Calculated properties

Calculations on orthorhombic CdPbS<sub>6</sub>Zr<sub>2</sub> (space group Pmm2) with HSE06@PBE yield a calculated band gap E<sub>g</sub> of 1.7 eV.
Calculations on La2Ni2Tl (space group Pbam) with PBE yield a mean atomic volume of 23 A^3/atom.